First-principles data

r2SCAN+rVV10 predicts that a (111) slab of K₂CuCl₅ [I4mm] has a surface energy σ of 0.3 J m-2.

r2SCAN meta-GGA predicts that a (201) slab of cobalt digermanide [Cmce] (NSP calculation) has a surface energy σ of 1.2 J m-2.

r2SCAN+U predicts that a (011̄) slab of Ba₈Ca₈Mo₇TeF₅₆ [P1] has a surface energy σ of 0.5 J m-2.

r2SCAN meta-GGA predicts that a (101) slab of Al₂GeTe [I4̄2d] (remark: may be polar) has a surface energy σ of 0.8 J m-2.

r2SCAN meta-GGA gives a (102) slab of MgPd₂Sn₂ [Pmmn] a surface energy σ of 0.9 J m-2.

r2SCAN meta-GGA gives a (105) slab of Ni₅InAl₄ [P4/mmm] (NSP calculation) a surface energy σ of 1.6 J m-2.

r2SCAN meta-GGA predicts that a (011̄2) slab of Cu₂Al₃ [P3̄m1] has a surface energy σ of 1.1 J m-2.

RPBE predicts that a (112) slab of ZrCu₆Si₂ [P4/mmm] has a surface energy σ of 1.1 J m-2.

r2SCAN+rVV10 gives the (110) surface of Na3Mg2F7 [I4/mmm] (remark: perhaps lowered by a distortion) a surface energy σ of 0.7 J m-2.

r2SCAN+rVV10 predicts that a (100) slab of zinc blende ZnSe [F4̄3m] has a surface energy σ of 0.7 J m-2. Experimentally, ZnSe (F-43m) has a surface energy of 0.6 J/m² ((110) face, fracture energy, fracture experiments).

r2SCAN meta-GGA predicts that the (201) surface of Ag2GeTe2S [Cmc21] (remark: perhaps lowered by a distortion) has a surface energy σ of 0.2 J m-2.

r2SCAN+rVV10 predicts that the (11-2) surface of K2Sb4S7 [C2/c] has a surface energy σ of 0.3 J m-2.

r2SCAN meta-GGA gives the (111) surface of Pt7Ag [Fm-3m] a surface energy σ of 1.6 J m-2.

r2SCAN meta-GGA gives a (001) slab of N-niobium pentoxide a surface energy σ of 0.6 J m-2.

r2SCAN meta-GGA gives a (211) slab of Li₄LaPd₂ [P4₂/mnm] a surface energy σ of 0.7 J m-2.

r2SCAN+rVV10 predicts that a (311̄) slab of Ge₅SeS₄ [C2/m] (remark: perhaps lowered by a distortion) has a surface energy σ of 0.3 J m-2.

r2SCAN meta-GGA gives a (100) slab of BiInTa₂O₈ [P2/c] a surface energy σ of 0.7 J m-2.

r2SCAN+rVV10 predicts that a (0001) slab of RbNa₂Au₃Bi₂ [R3̄m] has a surface energy σ of 0.3 J m-2.

r2SCAN+rVV10 predicts that the (110) surface of MoGa15Ge4Sb8Te4 [P1] (remark: may be polar) has a surface energy σ of 0.7 J m-2.

r2SCAN+rVV10 predicts that the (10-11) surface of MgHfBr6 [R-3] has a surface energy σ of 0.2 J m-2.

r2SCAN+rVV10 predicts that the (100) surface of LiGeSbO5 [Cc] (remark: may be polar) has a surface energy σ of 1.4 J m-2.

r2SCAN+rVV10 gives a (101̄0) slab of K₃Bi₂I₆Br₃ [P3̄m1] (remark: perhaps lowered by a distortion) a surface energy σ of 0.1 J m-2.

r2SCAN meta-GGA gives a (110) slab of ZrTi₂O₆ [Pbcn] a surface energy σ of 1.1 J m-2.

r2SCAN meta-GGA gives a (101̄1) slab of Ni₂PtSi₄ [R3̄m] (NSP calculation) a surface energy σ of 1.5 J m-2.

r2SCAN meta-GGA gives a (101̄0) slab of NbMnGe [P6̄2m] a surface energy σ of 2.0 J m-2.

r2SCAN meta-GGA predicts that a (201) slab of BST50 [P4/mmm] has a surface energy σ of 1.2 J m-2.

r2SCAN meta-GGA predicts that a (101̄0) slab of Ta₂FeAl₃ [P6₃/mmc] has a surface energy σ of 2.2 J m-2.

r2SCAN+rVV10 gives a (101) slab of Na₂HgSiTe₄ [I4̄] (remark: perhaps lowered by a distortion) a surface energy σ of 0.2 J m-2.

r2SCAN meta-GGA gives the (102) surface of Sr2CaP2 [Pnma] a surface energy σ of 0.7 J m-2.

r2SCAN meta-GGA gives a (111) slab of Zr₂Al [I4/mcm] a surface energy σ of 1.9 J m-2.

r2SCAN meta-GGA gives a (0001) slab of Ti₆GaSi [P6̄m2] a surface energy σ of 2.1 J m-2.

r2SCAN meta-GGA gives a (311) slab of CaPt₄Ga₂ [P4₂/mnm] a surface energy σ of 1.4 J m-2.